Al diffusion along the Σ5 (001) twist GB in fcc Rh
functional: r2SCAN
remark: this method missed its lab check
energy difference between substitutional Al and the most stable state of Al there: 0.00 eV
excess energy of the Al_Rh–V_Rh defect complex over the most favorable Al state there: 1.11 eV
excess energy of interstitial or interstitialcy Al over the most favorable Al state there: 1.24 eV

Ti5Si3 (P63/mcm, #193), Rh solute, chemical-potential range limited by precipitation of the pure elements or by vacancies forming spontaneously, without other compounds as competing phases
functional: PBEsol on r2SCAN geometries
remark: not checked against measurements; this route is in doubt
equilibrium Ea for interstitial diffusion from the ground-state site, Ti-rich: 1.79 eV
equilibrium Ea for interstitial diffusion from the ground-state site, Si-rich: 2.28 eV